According to HSE06, C_S–V_S complex with both defects in the same S plane of free-standing monolayer 2H-WS2 (remark: such values missed their lab check) has a (−/2−) level relative to the valence band maximum of 2.52 eV, a (−/2−) level's depth below the conduction band minimum of -0.16 eV and an ε(-1/-2) − E_vac of -3.59 eV.
At the DD-PBE0 on r2SCAN+rVV10 geometries level, anatase TiO2 co-doped with 1 Sc and 1 V on Ti sites per 8 formula units (lowest arrangement found, stress-free, space group P-42m) (remark: not checked against measurements) shows a calculated Eg of 3.12 eV.
According to PBEsol ΔSCF on r2SCAN+rVV10 geometries, a C atom (in C4H15HfN2O3Si; bonded to 3 H and N; C-N 1.45 Å) of the adsorbed product of the step Hf-O-H* + SiH(NMe2)3 → Hf-O-SiH(NMe2)2* + HNMe2 (earlier: HfCl4 binds at O-H and loses Cl as HCl, then H2O replaces the grafted group's Cl with OH, releasing HCl (three times)) on hydroxylated α-cristobalite SiO2(101) (single silanols, 4.9 OH/nm²) (coverage 0.61 per nm²) (remark: its lab check passed, but had no case like this; the product may have lower forms) has a C 1s core ionization energy (relative to the vacuum level of the surface with no adsorbate, calibrated using one experimental peak) of 290.93 eV.
According to RPBE//rev-vdW-DF2, the reaction MoCl2* → MoCl* + Cl* on Mo(110) precovered with 7.1 Cl per nm² (1.12 nm² cell) (remark: this method puts whole depositions too far uphill; the layer rearranges into a higher form than its reference, and a lower one may exist) has a ΔEr (each adsorbed species calculated separately) of 0.01 eV.